Computed values

- Ba3Hf3O6(BO3)2 (P-62m): DFT (r2SCAN) magnetization M 0.0 μB per atom